r2SCAN predicts that In₂Pd₉Ta [P4/mmm, #123] has an elastic constant (C11) of 248 GPa, an elastic constant (C12) of 143 GPa, an elastic constant (C13) of 142 GPa, an elastic constant (C33) of 235 GPa, an elastic constant (C44) of 85.9 GPa and an elastic constant (C66) of 96.5 GPa. r2SCAN gives ordered ZrGe₀.₅Si₀.₅ [P2₁/m, #11] an elastic constant (C11) of 290 GPa, an elastic constant (C12) of 73.0 GPa, an elastic constant (C13) of 76.9 GPa, an elastic constant (C22) of 234 GPa, an elastic constant (C23) of 108 GPa and an elastic constant (C33) of 225 GPa.